Relaxed structures from a DFT study of these cases, among others:
- the reaction 1/2 O2(g) → O(surface) on initially bare NiAl(110), after adsorbing 1.1 O per nm²
- the reaction O(g) → O(surface) on initially bare NiAl(110), after adsorbing 1.1 O per nm²
- the reaction H2O(g) → O(surface) + H2(g) on initially bare NiAl(110), after adsorbing 1.1 O per nm²
- the removal of one surface atom as Ni(g) on initially bare NiAl(110), after adsorbing 1.1 O per nm²
- the removal of one surface atom as NiO(g) on initially bare NiAl(110), after adsorbing 1.1 O per nm²
- the removal of one surface atom as AlO(g) on initially bare NiAl(110), after adsorbing 1.1 O per nm²
- the removal of one surface atom as Ni(g) on bare NiAl(110)
- the reaction 1/2 O2(g) → O(surface) on initially bare NiAl(110), after adsorbing 4.3 O per nm²

They can include metastable forms and reference structures, such as a clean host or a free molecule. Learned potentials proposed many of the starting structures, and made any amorphous part.

The surface at one coverage (Al32Ni32O24, net moment 7.9 μB), relaxed in r2SCAN+rVV10 with the first 32 atoms held:
88
Lattice="11.4299 0 0 -5.7149 8.0822 0 0 0 26" pbc="T T F"
Al 1.429 0 2
Al 4.286 0 2
Al 7.144 0 2
Al 10.001 0 2
Ni 0 2.021 2
Ni 2.857 2.021 2
Ni 5.715 2.021 2
Ni 8.572 2.021 2
Al -1.429 4.041 2
Al 1.429 4.041 2
Al 4.286 4.041 2
Al 7.144 4.041 2
Ni -2.857 6.062 2
Ni 0 6.062 2
Ni 2.857 6.062 2
Ni 5.715 6.062 2
Ni 0 0 4.021
Ni 2.857 0 4.021
Ni 5.715 0 4.021
Ni 8.572 0 4.021
Al -1.429 2.021 4.021
Al 1.429 2.021 4.021
Al 4.286 2.021 4.021
Al 7.144 2.021 4.021
Ni -2.857 4.041 4.021
Ni 0 4.041 4.021
Ni 2.858 4.041 4.021
Ni 5.715 4.041 4.021
Al -4.286 6.062 4.021
Al -1.429 6.062 4.021
Al 1.429 6.062 4.021
Al 4.286 6.062 4.021
Ni 2.943 5.97 5.845
Ni 5.629 5.971 5.845
Ni -1.429 7.968 5.83
Ni -0.035 1.919 5.887
Ni 2.909 1.87 5.878
Ni 5.664 1.87 5.878
Ni 8.607 1.919 5.887
Ni -2.87 5.904 5.865
Ni 0.012 5.904 5.865
Ni -4.387 7.96 5.96
Ni 1.529 7.96 5.96
Ni 4.286 8.012 5.99
Ni 1.483 3.889 6.096
Ni 7.089 3.889 6.096
Ni 4.286 3.983 6.226
Ni -1.429 3.954 6.341
O -3.542 6.857 7.435
O 0.684 6.857 7.435
Al -0.02 0.209 8.044
Al 8.592 0.209 8.044
Al 3.005 0.258 8.084
Al 5.568 0.258 8.084
O 1.544 3.935 8.065
O 7.03 3.935 8.065
O 4.286 4.378 8.24
O 4.286 1.601 8.271
O -1.43 4.272 8.363
Al 1.424 5.642 8.495
Al 7.148 5.642 8.495
O 1.48 1.013 8.724
O 7.093 1.013 8.724
O 10.001 1.115 8.8
O 2.86 6.671 8.872
O 5.713 6.671 8.872
O -1.429 7.391 8.937
Al 1.459 2.681 9.307
Al 7.113 2.681 9.307
Al 4.286 3.004 9.31
Al 4.286 5.759 9.331
Al -1.429 2.814 9.372
Al -1.429 5.726 9.54
O -3.255 5.677 9.885
O 0.398 5.678 9.886
O 2.846 2.922 10.323
O 5.726 2.922 10.323
O 0.056 2.962 10.317
O 8.517 2.962 10.317
O 4.286 5.061 10.938
Al -3.087 4.543 11.259
Al 0.23 4.543 11.258
O -1.429 5.013 11.374
Al 3.042 3.944 11.859
Al 5.531 3.944 11.859
O 1.52 4.502 12.313
O 7.052 4.502 12.313
O 4.286 3.287 12.806
